r²SCAN with HSE06 band edges predicts that a bismuth vacancy (VBi) in orthorhombic Bi$_2$O$_9$SrTa$_2$ [Aea2] (remark: By its imaginary polar vibration the perfect crystal would distort at 0 K, and these numbers are for the undistorted form) has a transition level above valence band (+2/+1) of 0.97 eV, a transition level below conduction band (+2/+1) of 2.72 eV, a transition level above valence band (+1/-3) of 1.58 eV and a transition level below conduction band (+1/-3) of 2.12 eV.
HSE predicts that a fluorine substitutional on sulfur (FS) in monoclinic Al$_2$Cu$_2$S$_3$Se [C2] (site 4c at 0.25 0.27 0.74) has a transition level above valence band (+1/-1) of 2.00 eV and a transition level below conduction band (+1/-1) of 0.85 eV.
r²SCAN+rVV10 with HSE06 band edges gives an oxygen vacancy (VO) in trigonal B$_2$F$_2$O$_3$Sn [P31m] (remark: further charges may be stable) a transition level above valence band (+2/0) of 2.71 eV, a transition level below conduction band (+2/0) of 3.09 eV, a transition level above valence band (0/-2) of 4.57 eV and a transition level below conduction band (0/-2) of 1.23 eV.
HSE predicts that F on O's site in NaHf2(AsO4)3 [R-3c] (site 36f at 0.02 0.18 0.92) has a transition level above valence band (+1/-1) of 3.19 eV and a transition level below conduction band (+1/-1) of 3.01 eV.
r²SCAN with HSE06 band edges gives a lithium interstitial defect ($\mathrm{Li_{i}}$) in rhombohedral F$_3$Ir [R$\bar{3}$c] (remark: further charges may be stable) a transition level above valence band (+1/0) of 2.13 eV and a transition level below conduction band (+1/0) of 1.09 eV.
HSE predicts that a sulfur vacancy (VS) in tetragonal GeS$_2$ [P4$_2$/nmc] has a transition level above valence band (0/-1) of 1.61 eV and a transition level below conduction band (0/-1) of 0.65 eV.
r²SCAN with HSE06 band edges predicts that interstitial Si in akimotoite (MgSiO3) [R-3] has a transition level above valence band (+1/0) of 6.37 eV, a transition level below conduction band (+1/0) of 1.77 eV, a transition level above valence band (0/-2) of 7.00 eV and a transition level below conduction band (0/-2) of 1.14 eV.
HSE predicts that a hydrogen interstitial defect ($\mathrm{H_{i}}$) in rhombohedral InO$_3$Sc [R$\bar{3}$] has a transition level above valence band (+1/-1) of 4.19 eV and a transition level below conduction band (+1/-1) of 0.68 eV.
r²SCAN with HSE06 band edges gives a vanadium substitutional on iridium in orthorhombic Ir$_2$S$_3$ [Pbcn] a transition level above valence band (+1/0) of 0.04 eV, a transition level below conduction band (+1/0) of 1.74 eV, a transition level above valence band (0/-1) of 0.88 eV and a transition level below conduction band (0/-1) of 0.90 eV.
HSE predicts that a nitrogen substitutional on oxygen (NO) in tetragonal Ba$_4$Bi$_2$O [I4mm] has a transition level above valence band (0/-1) of 0.00 eV and a transition level below conduction band (0/-1) of 1.07 eV.
HSE predicts that P vacancy in CdInPS [R3m] (remark: further charges may be stable) has a transition level above valence band (+3/+1) of 0.38 eV, a transition level below conduction band (+3/+1) of 1.20 eV, a transition level above valence band (+1/0) of 1.21 eV, a transition level below conduction band (+1/0) of 0.37 eV, a transition level above valence band (0/-1) of 1.33 eV and a transition level below conduction band (0/-1) of 0.25 eV.
r²SCAN with HSE06 band edges predicts that a chromium substitutional on hafnium (CrHf) in monoclinic HfO$_4$Ti [P2/c] (remark: further charges may be stable) has a transition level above valence band (+1/0) of 1.48 eV, a transition level below conduction band (+1/0) of 3.35 eV, a transition level above valence band (0/-1) of 1.81 eV, a transition level below conduction band (0/-1) of 3.02 eV, a transition level above valence band (-1/-2) of 4.11 eV and a transition level below conduction band (-1/-2) of 0.72 eV.